Computed values

DFT-HSE06 run on ZrTiNbN3 [C2/c, No. 15], (010) surface plane, 9.3 Å film (remark: doubtful: it includes the strain energy of another functional's geometry) finished: surface energy γ = 2.49 J m-2